Computed values

With optB88-vdW//rev-vdW-DF2, we obtain for CH2CHCH(CH2)O(ads) → CH2CCH(CH2)O(ads) + H(ads) on the Rh(100) surface (remark: the same calculation in rev-vdW-DF2 missed its lab check) an activation barrier from the adsorbed reactant of 0.91 eV.

Calculations on an N atom (in C4H11N2Zr; bonded to 2 C and Zr, and to Zr of the surface) of the adsorbed product of the step O-Zr(NMe2)3* → O-Zr(NMe2)(NMeCH2)* + HNMe2 (earlier: Zr(NMe2)4 binds at O-H and loses NMe2 as HNMe2) on hydroxylated m-ZrO2(-111) slab with 4.5 bridge-bonded OH per nm² of surface (surface coverage 0.75 nm⁻²) with r2SCAN on r2SCAN+rVV10 geometries (remark: the product may have lower forms) yield a Bader charge of N (ground state) of -1.34 e, a Bader charge of N (with the core hole, counting its charge) of -1.23 e and an adsorbate's gain of Bader electrons with the core hole (which overstates the charge transfer) of 0.23.

With r2SCAN-D4//ωB97X-D3(BJ), we obtain for the gas-phase formation of Ru(SiCl3)Cl3 and SiCl4 from RuCl4 and Si2Cl6 by silylation (remark: not checked against measurements; a ground state's spin is unsure) a reaction enthalpy at 298 K of -129.5 kJ/mol.

Calculations on an O atom (bonded to H and C, and to Zn of the surface; donating an H bond to O) of intact adsorbed HCOOH on hydroxylated wurtzite ZnO(0001), with 5.6 bridging OH per nm² (coverage 0.92 per nm²) with r2SCAN+rVV10 (remark: the slab has an unscreened polarization field; at best metastable, as a reacted form is lower; a bond of the surface opens) yield a bond length O-H of 1.00 Å, a bond length O-C of 1.48 Å, a bond length O-Zn (to the surface) of 2.05 Å, a hydrogen-bond length from H to its acceptor (donated to O) of 1.67 Å and a height above the adsorbate-free surface's top heavy atom of 0.6 Å.